Simulation summary

Rb2TeBr2Cl2I2 (space group C2/m, monoclinic), under uniaxial strain of -4.5% in the [010] direction, other dimensions fixed / PBEsol / theoretical min. direct gap 1.961 eV
ordered In0.25Al0.75P (space group Amm2, orthorhombic) / r2SCAN / theoretical min. direct gap 1.800 eV